formula & case & theory & remark & quadrupole coupling C_Q of ¹⁷O [MHz] & field-gradient asymmetry η \\
\hline
amorphous Ga-Zn oxide (Ga:Zn = 1:5) & O atom (bonded to 4 Zn; 3.52 Å from the defect) at interstitial H (charge -1; as a hydroxyl; nearest metals Zn at 2.3 Å, Zn at 2.3 Å, Zn at 2.4 Å, Zn at 2.6 Å and Zn at 2.9 Å) & r2SCAN & such values missed their lab check; a learned potential made the glass; it may ionize in a larger cell; metals trap two of the electrons, and in HSE06 such forms are almost never as stable as charge +1; includes a lasting rearrangement of the glass & -1.87 & 0.18 \\
amorphous In-Ga-Zn-O (In:Ga:Zn = 1:4:1) & O atom (bonded to 3 Ga at 1.85 to 1.91 Å), undefected host, quenched structure no. 6 & r2SCAN & such values missed their lab check; a learned potential made the glass & 7.09 & 0.12 \\